Calculated properties

With B2GP-PLYP-D3(BJ)//ωB97X-D3(BJ), we obtain for the gas-phase dissociative ionization e⁻ + SiMe2(SMe) → SiMe2⁺ + SMe + 2 e⁻ (remark: not checked against measurements) a thermodynamic threshold (T = 0 K) of 10.37 eV. Calculations on the gas-phase dissociative electron attachment e⁻ + AlCl(SH) → Al(SH) + Cl⁻ with B2GP-PLYP-D3(BJ)//ωB97X-D3(BJ) (remark: not checked against measurements) yield a thermodynamic threshold (T = 0 K) of -0.21 eV. With ωB97M-V//ωB97X-D3(BJ), we obtain for the gas-phase dissociative ionization e⁻ + Zr(OEt)4 → Zr(OEt)3 + OEt⁺ (rearranged) + 2 e⁻ (remark: not checked against measurements) a thermodynamic threshold (T = 0 K) of 11.08 eV. With PBE0-D3(BJ)//ωB97X-D3(BJ), we obtain for dissociative electron capture by gaseous Ir(PF3)3 to form the Ir(PF3)2⁻ anion and neutral PF3 (remark: not checked against measurements) a thermodynamic threshold (T = 0 K) of -0.70 eV. With CCSD(T)//ωB97X-D3(BJ), we obtain for the CrCl3 + O⁻ channel of DEA to gaseous CrOCl3 (remark: not checked against measurements; some of this molecule's thresholds have a large triples correction) a thermodynamic threshold (T = 0 K) of 3.04 eV. Calculations on the gas-phase ion-pair formation e⁻ + Si(SiH3)2 → Si(SiH3)⁺ + SiH3⁻ + e⁻ with ωB97M-V//ωB97X-D3(BJ) (remark: not checked against measurements) yield a thermodynamic threshold (T = 0 K) of 8.78 eV. Calculations on the gas-phase ion-pair formation e⁻ + Ga(CH2tBu)Cl2 → Ga(CH2tBu)Cl⁺ + Cl⁻ + e⁻ with B2GP-PLYP-D3(BJ)//ωB97X-D3(BJ) (remark: not checked against measurements) yield a thermodynamic threshold (T = 0 K) of 7.36 eV. Calculations on the gas-phase dissociative electron attachment e⁻ + Zn(OH)(iPr-amd) → Zn(iPr-amd)⁻ + OH (iPr-amd: N,N'-diisopropylacetamidinato) with B2GP-PLYP-D3(BJ)//ωB97X-D3(BJ) (remark: not checked against measurements) yield a thermodynamic threshold (T = 0 K) of 3.31 eV. Calculations on the gas-phase dissociative electron attachment e⁻ + YEtCl2 → YCl2⁻ + C2H5 with B2GP-PLYP-D3(BJ)//ωB97X-D3(BJ) (remark: not checked against measurements) yield a thermodynamic threshold (T = 0 K) of 1.19 eV. With ωB97M-V//ωB97X-D3(BJ), we obtain for the gas-phase dissociative electron attachment e⁻ + InMe2(OSiMe3) → InMe2 + OSiMe3⁻ (remark: not checked against measurements) a thermodynamic threshold (T = 0 K) of 1.32 eV. Calculations on the SO + Br⁻ channel of DEA to gaseous SOBr with B2GP-PLYP-D3(BJ)//ωB97X-D3(BJ) (remark: not checked against measurements) yield a thermodynamic threshold (T = 0 K) of -1.54 eV. With r2SCAN-D4//ωB97X-D3(BJ), we obtain for the gas-phase dissociative ionization e⁻ + GaMe2(OSiMe3) → GaMe2⁺ + OSiMe3 + 2 e⁻ (remark: not checked against measurements) a thermodynamic threshold (T = 0 K) of 10.65 eV. Calculations on the gas-phase dissociative electron attachment e⁻ + TiF(NMe2) → Ti(NMe2)⁻ + F with B2GP-PLYP-D3(BJ)//ωB97X-D3(BJ) (remark: not checked against measurements) yield a thermodynamic threshold (T = 0 K) of 5.88 eV. With B2GP-PLYP-D3(BJ)//ωB97X-D3(BJ), we obtain for the gas-phase dissociative electron attachment e⁻ + SnMe2I2 → SnMe2I + I⁻ (remark: not checked against measurements) a thermodynamic threshold (T = 0 K) of -0.06 eV. With PBE0-D3(BJ)//ωB97X-D3(BJ), we obtain for the WF2 + H⁻ channel of DEA to gaseous WHF2 (remark: not checked against measurements; a ground state's spin is unsure) a thermodynamic threshold (T = 0 K) of 2.14 eV. Calculations on the gas-phase reaction e + NbF4(NCO) → NbF3(NCO) + F⁺ + 2e with B2GP-PLYP-D3(BJ)//ωB97X-D3(BJ) (remark: not checked against measurements) yield a thermodynamic threshold (T = 0 K) of 22.58 eV. Calculations on the gas-phase dissociative electron attachment e⁻ + C2F → CF⁻ + C (parent molecule: fluoroethynyl radical) with ωB97M-V//ωB97X-D3(BJ) (remark: not checked against measurements) yield a thermodynamic threshold (T = 0 K) of 4.81 eV. With CCSD(T)//ωB97X-D3(BJ), we obtain for the gas-phase dissociative electron attachment e⁻ + AlMe2(AsH3) → AlMe2⁻ + AsH3 (remark: not checked against measurements) a thermodynamic threshold (T = 0 K) of -0.70 eV. Calculations on the gas-phase dissociative ionization e⁻ + NbMe2 → NbMe⁺ + CH3 + 2 e⁻ with ωB97M-V//ωB97X-D3(BJ) (remark: not checked against measurements) yield a thermodynamic threshold (T = 0 K) of 9.42 eV. Calculations on the gas-phase dissociative ionization e⁻ + InMe2(Me-amd) → InMe2 + Me-amd⁺ (rearranged) + 2 e⁻ (Me-amd: N,N'-dimethylacetamidinato) with r2SCAN-D4//ωB97X-D3(BJ) (remark: not checked against measurements) yield a thermodynamic threshold (T = 0 K) of 11.65 eV. Calculations on the gas-phase dissociative electron attachment e⁻ + InHI2 → InHI + I⁻ with PBE0-D3(BJ)//ωB97X-D3(BJ) (remark: not checked against measurements) yield a thermodynamic threshold (T = 0 K) of -0.18 eV. Calculations on dissociative electron capture by Cu(NH2) to form Cu + NH2⁻ in the gas phase with CCSD(T)//ωB97X-D3(BJ) (remark: not checked against measurements) yield a thermodynamic threshold (T = 0 K) of 1.93 eV. With PBE0-D3(BJ)//ωB97X-D3(BJ), we obtain for the gas-phase ion-pair formation e⁻ + GaMe2(NEt2) → GaMe(NEt2)⁺ + CH3⁻ + e⁻ (remark: not checked against measurements) a thermodynamic threshold (T = 0 K) of 8.90 eV. Calculations on the gas-phase dissociative electron attachment e⁻ + Al(iBu) → Al + iBu⁻ with CCSD(T)//ωB97X-D3(BJ) (remark: not checked against measurements) yield a thermodynamic threshold (T = 0 K) of 2.71 eV. Calculations on the electron-induced dipolar dissociation of gaseous SiBr2I into Br⁻ and SiBrI⁺ with B2GP-PLYP-D3(BJ)//ωB97X-D3(BJ) (remark: not checked against measurements) yield a thermodynamic threshold (T = 0 K) of 7.87 eV. Calculations on the gas-phase ion-pair formation e⁻ + ZnEtF → ZnEt⁺ + F⁻ + e⁻ with r2SCAN-D4//ωB97X-D3(BJ) (remark: not checked against measurements) yield a thermodynamic threshold (T = 0 K) of 9.24 eV. With B2GP-PLYP-D3(BJ)//ωB97X-D3(BJ), we obtain for the Rh(PF3) + Cl⁻ channel of DEA to gaseous RhCl(PF3) (remark: not checked against measurements; a ground state's spin is unsure) a thermodynamic threshold (T = 0 K) of -0.50 eV. With B2GP-PLYP-D3(BJ)//ωB97X-D3(BJ), we obtain for the gas-phase dissociative electron attachment e⁻ + Ta(NtBu)(NEtMe)2 → Ta(NtBu)(NEtMe)⁻ + NEtMe (remark: not checked against measurements) a thermodynamic threshold (T = 0 K) of 3.45 eV. Calculations on the gas-phase dissociative ionization e⁻ + BF3(NCMe) → BF3 + MeCN⁺ + 2 e⁻ (NCMe: acetonitrile) with r2SCAN-D4//ωB97X-D3(BJ) (remark: not checked against measurements) yield a thermodynamic threshold (T = 0 K) of 12.03 eV. Calculations on dissociative electron capture by gaseous Mo(CO)5(OH2) to form the Mo(CO)5⁻ anion and neutral H2O with ωB97M-V//ωB97X-D3(BJ) (remark: not checked against measurements) yield a thermodynamic threshold (T = 0 K) of -1.02 eV. Calculations on the gas-phase dissociative ionization e⁻ + MoCp(OH)2 → MoCp(OH)⁺ + OH + 2 e⁻ with r2SCAN-D4//ωB97X-D3(BJ) (remark: not checked against measurements; a ground state's spin is unsure) yield a thermodynamic threshold (T = 0 K) of 9.78 eV. With ωB97M-V//ωB97X-D3(BJ), we obtain for the gas-phase dissociative electron attachment e⁻ + SiH2=NH → SiHNH + H⁻ (parent molecule: silanimine) (remark: not checked against measurements) a thermodynamic threshold (T = 0 K) of 2.65 eV.